1. CH3CH2OH(ads) → CH3CHOH(ads) + H(ads) on Ru(0001) at a CH3 precoverage of 5.9 nm⁻², lateral cell area: 1.02 nm²: harmonic transition-state theory on rev-vdW-DF2 (remark: this method missed its lab check on clean surfaces' barriers) 200 °C forward rate constant, log10(k/s⁻¹) 4.7, 300 °C forward rate constant, log10(k/s⁻¹) 6.0, 400 °C forward rate constant, log10(k/s⁻¹) 6.9, common logarithm of the rate constant of the back reaction in s⁻¹ per site, at 300 °C and unit coverages 6.0, log10 of the reactive uptake coefficient at 300 °C, excluding site blocking by the layer -6.9
2. IrH(CO)4* → IrH(CO)3* + CO* on NH/Ir(111) (NH precoverage = 5.8 nm⁻²), lateral cell area: 1.03 nm²: harmonic transition-state theory on optB88-vdW//rev-vdW-DF2 (remark: the same calculation in rev-vdW-DF2 missed its lab check on clean surfaces' barriers; the layer rearranges into a higher form than its reference, and a lower one may exist; an adsorbed state may be short-lived; an earlier saddle may be higher; may be too fast, as any rise to the separated fragments isn't counted) 200 °C forward rate constant, log10(k/s⁻¹) 11.7, 300 °C forward rate constant, log10(k/s⁻¹) 11.9, 400 °C forward rate constant, log10(k/s⁻¹) 12.0
3. the reaction N2H4* → 2 NH2* on Mo(321) precovered with 12.6 NH per nm², 1.11 nm² cell: harmonic transition-state theory on r2SCAN+rVV10//rev-vdW-DF2 (remark: the same calculation in rev-vdW-DF2 missed its lab check on clean surfaces' barriers; the barrier may be too high, as the path starts above the reactants' lowest state) 200 °C forward rate constant, log10(k/s⁻¹) 6.8, 300 °C forward rate constant, log10(k/s⁻¹) 7.8, 400 °C forward rate constant, log10(k/s⁻¹) 8.5, common logarithm of the rate constant of the back reaction in s⁻¹ per site, at 300 °C and unit coverages -29.5
4. elementary step Rh(cyclo[C(CHCH3)CHCHCHCH])(ads) → Rh(ads) + cyclo[C(CHCH3)CHCHCHCH](ads) on the Rh(211) surface: harmonic transition-state theory on RPBE//rev-vdW-DF2 (remark: an adsorbate's ring lies on the surface, and has nearly left its metal; close to its periodic image, so may depend on the cell's size) 200 °C forward rate constant, log10(k/s⁻¹) 7.5, 300 °C forward rate constant, log10(k/s⁻¹) 8.5, 400 °C forward rate constant, log10(k/s⁻¹) 9.1
5. reaction Co(tmeda)Cl2* → Co(tmeda)Cl* + Cl* on Si-terminated CoSi2(111) precovered with 5.4 CH3 per nm², 1.49 nm² cell, tmeda: tetramethylethylenediamine: harmonic transition-state theory on optB88-vdW//rev-vdW-DF2 (remark: the same calculation in rev-vdW-DF2 missed its lab check on clean surfaces' barriers; the surface itself rearranges; the barrier may be too low, as DFT didn't follow the whole path; may be too fast, as any rise to the separated fragments isn't counted) 200 °C forward rate constant, log10(k/s⁻¹) 11.8, 300 °C forward rate constant, log10(k/s⁻¹) 11.9, 400 °C forward rate constant, log10(k/s⁻¹) 12.0
6. the reaction Zr(CH3O)(MeCp)(CH3)* → Zr(MeCp)(CH3)* + CH3O* on Al-terminated D023-ZrAl3(110): harmonic transition-state theory on rev-vdW-DF2 (remark: this method missed its lab check on barriers) 200 °C forward rate constant, log10(k/s⁻¹) 5.4, 300 °C forward rate constant, log10(k/s⁻¹) 6.8, 400 °C forward rate constant, log10(k/s⁻¹) 7.7, common logarithm of the rate constant of the back reaction in s⁻¹ per site, at 300 °C and unit coverages 4.0
7. Pt(CH2CHCH2)2* + O* -> Pt(CH2CHCH2)(CH2CCH2)* + OH* on Pt (111): harmonic transition-state theory on RPBE//rev-vdW-DF2 log10(k_f/s⁻¹) at 200 °C, per site at unit coverages 1.5, log10(k_f/s⁻¹) at 300 °C, per site at unit coverages 3.7, log10(k_f/s⁻¹) at 400 °C, per site at unit coverages 5.2, common logarithm of the rate constant of the back reaction in s⁻¹ per site, at 300 °C and unit coverages 2.9
8. reaction Cu(P(CH3)3)(Cp)* + H* → Cu(P(CH3)3)* + CpH* on Al/Cu-terminated η2-CuAl(001) (axes b < c < a): harmonic transition-state theory on rev-vdW-DF2 (remark: this method missed its lab check on barriers; the saddle is only one stage's, and another may be higher; DFT didn't follow the whole path) log10(k_f/s⁻¹) at 200 °C, per site at unit coverages 6.3, log10(k_f/s⁻¹) at 300 °C, per site at unit coverages 7.4, log10(k_f/s⁻¹) at 400 °C, per site at unit coverages 8.1, common logarithm of the rate constant of the back reaction in s⁻¹ per site, at 300 °C and unit coverages 0.5
9. elementary step AlCl2* + * → AlCl* + Cl* on Ni2Al3(10-11) with Al termination: harmonic transition-state theory on optB88-vdW//rev-vdW-DF2 (remark: the same calculation in rev-vdW-DF2 missed its lab check on barriers) 200 °C forward rate constant, log10(k/s⁻¹) 10.4, 300 °C forward rate constant, log10(k/s⁻¹) 10.7, 400 °C forward rate constant, log10(k/s⁻¹) 11.0, common logarithm of the rate constant of the back reaction in s⁻¹ per site, at 300 °C and unit coverages 6.6
10. reaction Ru(C6H6)(chd)* → Ru(cyclo[CH2CHCHCHCHCH])(C6H6)* + H* on Al-terminated RuAl(100) precovered with 22.3 Ru per nm², 1.61 nm² cell, chd: 1,3-cyclohexadiene: harmonic transition-state theory on rev-vdW-DF2 (remark: this method missed its lab check on clean surfaces' barriers; the surface itself rearranges; an adsorbate's ring lies on the surface, and has nearly left its metal; it may split as it lands; the barrier may be far too high, as the path may not begin at the reactant's lowest pose; the saddle has no imaginary mode on a rigid slab; the program warned about an electronic state; the search may have missed a lower arrangement of the layer; DFT didn't follow the whole path; may be too fast, as any rise to the separated fragments isn't counted) 200 °C forward rate constant, log10(k/s⁻¹) -2.6, 300 °C forward rate constant, log10(k/s⁻¹) 0.1, 400 °C forward rate constant, log10(k/s⁻¹) 2.0
11. CCCC(C)O* → CCCCC* + O* on Al/Cu-terminated θ-CuAl2(101): harmonic transition-state theory on RPBE//rev-vdW-DF2 (remark: the surface itself rearranges) 200 °C forward rate constant, log10(k/s⁻¹) 3.7, 300 °C forward rate constant, log10(k/s⁻¹) 5.4, 400 °C forward rate constant, log10(k/s⁻¹) 6.6, common logarithm of the rate constant of the back reaction in s⁻¹ per site, at 300 °C and unit coverages -3.6
12. the reaction Ni(PF3)3* → Ni(PF3)2* + PF3* on Al-terminated NiAl(100): harmonic transition-state theory on rev-vdW-DF2 (remark: this method missed its lab check on barriers; only an estimate, as no saddle converged) 200 °C forward rate constant, log10(k/s⁻¹) 7.0, 300 °C forward rate constant, log10(k/s⁻¹) 8.2, 400 °C forward rate constant, log10(k/s⁻¹) 9.1, common logarithm of the rate constant of the back reaction in s⁻¹ per site, at 300 °C and unit coverages -12.9